Calculated properties

Mo1 O6 Re1 (#225) / r2SCAN, harmonic / min ω_opt(Γ) (r2SCAN, < 0 if imaginary): 32 cm⁻¹ / r2SCAN maximum zone-center phonon frequency without the nonanalytic correction: 1018 cm⁻¹ / min. cell-doubling phonon freq. (r2SCAN, imaginary as negative): -92 cm⁻¹ / softest unstable phonon frequency calculated with the r2SCAN functional (negative, or 0 if there is none): -92 cm⁻¹ / r²SCAN maximum phonon frequency ω_max: 1018 cm⁻¹ / frequency of the octahedral tilting phonon from r2SCAN (imaginary values given as negative): 32 cm⁻¹
indium fluoride (InF3) (#167), temperature: 300 / Boltzmann equation in PET-MAD, on a structure that the potential relaxed and DFT didn't / average phonon thermal conductivity at 300 K from Boltzmann transport with an ML potential: 4.79 W/m·K / phonon thermal conductivity in the direction of highest conductivity at 300 K from Boltzmann transport calculations with an ML potential: 6.83 W/m·K / lattice contribution to the thermal conductivity at 300 K, minimized over direction (Boltzmann equation, ML interatomic potential): 3.77 W/m·K / max-to-min anisotropy ratio of the phonon thermal conductivity at 300 K from BTE calculations with a machine-learned force field: 1.81 / mean phonon thermal conductivity κph at 300 K for isotopically pure material (Boltzmann transport, machine-learned force field): 4.79 W/m·K / mean relative phonon linewidth at 300 K (BTE, machine-learning potential): 4.0 %
Ga6P5SCl (Pmn21) / HSE06 hybrid DFT / calculated minimum direct energy gap: 2.42 eV
rock-salt silver chloride (#225) / r2SCAN meta-GGA / volumetric mass density: 5.58 g/cm3 / E_compound − E_competing phases: -65 meV/atom / cohesive energy of the solid: 2.73 eV atom⁻¹; vs experiment: density = 5.56 g/cm³ (face centered cubic), cohesive energy = 127.2 kcal/mol, or 2.758 eV per atom (298 K)
Nb1 Sb2 V1 Zr2 (#115) / r2SCAN meta-GGA / maximum magnetic moment on an individual atom: 0.95 μB / net magnetization: 0.00 T / magnitude of the spin polarisation of the Fermi-level density of states: 0.0 % / ferromagnetic stabilization energy relative to the lowest competing magnetic order: -9.6 meV per magnetic atom
Ca1 Ge1 H1 Ni1 (#129) / DFT (PBEsol) / 300 K nanowire resistivity for a square cross section 8 nm on a side: 25.2 uOhm cm
Cs1 F5 Ti1 (#83) / r2SCAN meta-GGA / εs: 12.7
Hg1 Sn1 Te4 Tl2 (#121) / r2SCAN+rVV10 / volumetric mass density: 7.90 g/cm3 / E_compound − E_competing phases: -17 meV/atom / cohesive energy of the solid: 2.66 eV atom⁻¹
ZrO2 (Pca21) / r2SCAN, for one domain at 0 K / magnitude of the longitudinal piezoelectric coefficient d33 along c: 1.9 pC/N
Ga2 Ir1 La1 (#63) / r2SCAN meta-GGA / volume: 20.4 A^3/atom
Ag1 K1 Mg1 Te2 (#10) / r2SCAN+rVV10 / volume: 30.9 A^3/atom
NaAl2Ge (I4/mmm) / r2SCAN meta-GGA / total magnetic moment per atom: 0.00 μB per atom
Li1 Na1 Sb2 Zn2 (#122) / HSE06 hybrid DFT / calculated minimum direct energy gap: 1.12 eV
Au1 Lu1 O2 (#194) / r2SCAN meta-GGA / mh* along the heaviest direction: 5.84 m_0 / splitting between the top two valence bands at the VBM: 0.18 eV / closest approach in energy of the next band to the lowest conduction band in the vicinity of the CBM: 0.87 eV / minimum energy spacing between the highest and second-highest valence bands near the band edge: 0.00 eV / averaged effective mass of the heavier carrier type (electron or hole): 0.92 m_0 / electron–hole mass asymmetry (larger mean mass divided by smaller): 1.44
F6 Pb2 Ra1 (#71) / HSE06 hybrid DFT / calculated minimum direct energy gap: 6.26 eV / volumetric mass density: 7.36 g/cm3 / E_compound − E_competing phases: 12 meV/atom
barium azide (Ba(N3)2) (#12) / r2SCAN meta-GGA / high-frequency dielectric constant: 2.72 / frequency of the lowest Γ-point optical mode: 92 cm⁻¹ / highest zone-centre phonon wavenumber with the longitudinal-optical (LO) correction: 2259 cm⁻¹
B1 O3 Rh1 (#167), temperature: 300, grain: 20 / Boltzmann equation in r2SCAN / orientation-averaged phonon thermal conductivity at 300 K from r²SCAN Boltzmann transport calculations: 63.16 W/m·K / lattice contribution to the thermal conductivity along the least conducting axis at 300 K, calculated by solving the BTE with the r²SCAN functional: 58.24 W/m·K / ratio of maximum to minimum directional lattice thermal conductivity at 300 K from the Boltzmann transport equation with the r2SCAN functional: 1.13 / average phonon linewidth-to-frequency ratio at 300 K from the Boltzmann transport equation with r2SCAN: 0.6 % / proportion of κL due to wave-like phonon tunnelling at 300 K (Boltzmann equation, r2SCAN): 1 % / phonon thermal conductivity for 20 nm grains at 300 K calculated with r2SCAN: 11.7 W/m·K
Hg2 O4 Si1 (#70) / r2SCAN+rVV10 / total magnetic moment per atom: 0.00 μB per atom
germanium monosulfide (GeS) (#63) / r2SCAN+rVV10 / calculated energy gap: 0.51 eV; vs experiment: GeS (orthorhombic, Pnma): band gap = 1.8 eV
C2 La1 Rh1 (#38) / linear response in PBEsol / total EPC strength: 0.22
Bi1 I1 Th1 (#129) / r2SCAN+rVV10 / total magnetic moment per atom: 0.00 μB per atom
Ge1 In2 Mg1 O6 (#146) / r2SCAN meta-GGA / volumetric mass density: 6.33 g/cm3 / E_compound − E_competing phases: 63 meV/atom / cohesive energy of the solid: 4.78 eV atom⁻¹
La1 Os1 (#194) / r2SCAN meta-GGA / total magnetic moment per atom: 0.00 μB per atom
Ge1 Tb2 Te1 (#166) / r2SCAN meta-GGA / volumetric mass density: 7.72 g/cm3 / E_compound − E_competing phases: -48 meV/atom / N(EF): 0.10 per eV per atom